Compound & Symmetry & Case & Theory & Remark & Result \\
\hline
rhombohedral Co$_3$RuZr$_2$ & R$\bar{3}$m, #166 & - & r2SCAN & doubtful: two programs disagree under PBEsol & c 12.31 Å \\
trigonal GaInP$_2$ & P3m1, #156 & -2.25% strain along the [1$\bar{1}$00] axis, no transverse cell relaxation & LDA & - & E$_{strain}$ 4.931 meV atom⁻¹; tension-positive uniaxial stress -3.126 GPa \\
tetragonal Sc$_2$Rb$_2$F$_4$BrCl$_3$ & I4mm, #107 & - & LDA & - & mixing energy relative to RbScF$_2$Cl$_2$ and RbScF$_2$Br$_2$ in the P4/mmm structure 2.220 meV atom⁻¹ \\
LaPt5P & P4/mmm & - & HSE06 & - & E$_{form}$ -0.81 eV/atom \\
cubic Cu$_2$LiSi & Fm$\bar{3}$m, #225 & - & HSE06 & - & computed E$_{gap}$ 0.00 eV \\
hexagonal close-packed Lu & - & - & HSE06 & - & N(E) within ~0.2 eV of E$_F$ 1.555 states/eV per atom; average Fermi velocity 3.161 10⁵ m/s \\
tetragonal Cd$_4$S$_2$SeTe & I$\bar{4}$m2, #119 & at 1.5 GPa & BLYP & - & N(E) within ~0.2 eV of E$_F$ 0.263 states/eV per atom \\
monoclinic Al$_2$Ni$_3$Co & P2/m, #10 & - & PBEsol+SOC & - & net magnetization 0.27 μB/atom \\
orthorhombic Ir$_5$Ta & Cmmm, #65 & biaxially strained by +0.75% in the (001) plane & HSE06 & - & computed E$_{gap}$ 0.00 eV \\
rhombohedral SrCs$_2$S$_2$O$_8$ & R$\bar{3}$m, #166 & - & TASK & - & computed E$_g$^dir 8.779 eV \\
tetragonal NiRu$_5$ & P4/mmm, #123 & - & PBEsol & - & elastic stiffness constant C$_{33}$ 438.0 GPa; elastic stiffness constant C$_{44}$ 230.9 GPa; isotropic Poisson ratio (VRH) 0.265; aggregate compressional wave velocity V$_P$ 6.753 km/s; speed of sound (shear waves, polycrystal) 3.821 km/s; elastic Debye temperature θ$_D$ 539.0 K \\
tetragonal ZnBeTe$_2$ & P$\bar{4}$m2, #115 & - & r2SCAN & doubtful: two programs disagree under PBEsol & mean phonon thermal conductivity κ$_{ph}$ at a temperature of 300 K 19.84 W m⁻¹ K⁻¹; κ$_L$ (⊥ c, 300 K) 21.05 W m⁻¹ K⁻¹; Tr(κ$_L$)/3 at room temperature with zero isotopic mass variance 21.86 W m⁻¹ K⁻¹ \\